Simulation summary

## tin substituting for gallium together with added hydrogen near the amorphous HfO2/amorphous InGaZnO4 interface, 6.2 Å deep in a-InGaZnO4, measured from interface 1
TASK results
remark: one site in one model; the glass itself may hold the carrier; the same calculation in HSE06 missed its lab check
transition level above valence band of amorphous InGaZnO4 (+2/0): 2.29 eV

## an O vacancy with added NH near the interface of amorphous Al2O3 on amorphous InGaZnO4, 5.1 Å into the amorphous Al2O3 from interface 1
DFT (r2SCAN) results
remark: one site in one model; one charge is only metastable; the glass itself may hold the carrier; the same calculation in HSE06 missed its lab check
transition level above valence band of amorphous InGaZnO4 (+2/0): 0.15 eV

## oxygen vacancy after NH addition in the near-interface region of an all-amorphous SiO2-on-InGaZnO4 stack (model #2), 1.3 Å deep in a-InGaZnO4, measured from interface 2
hybrid DFT (HSE06) results
remark: one site in one model; a metastable level; this method missed its lab check
transition level above valence band of amorphous InGaZnO4 (+1/0): 1.05 eV